Simulation summary

## Y₃Pt₈Cu (Cm), point defect V_{Pt}⁰ (site 3 of 4), supercell size: 36 atoms
GGA-PBEsol results
DOS within ~0.4 eV of EF: 0.557 states/eV per atom

## Hf₂ZrNbN₄ (P4/mmm)
OFR2 results
DOS within ~0.4 eV of EF: 0.394 states/eV per atom

## TiNb₂As (I4̄)
optPBE-vdW results
DOS within ~0.4 eV of EF: 0.843 states/eV per atom

## Hf3Ta2S3Se7 (P3m1), Cl substituting for Se (site 4 of 7), 1 in 21
r2SCAN+D3(BJ) results
DOS within ~0.4 eV of EF: 0.351 states/eV per atom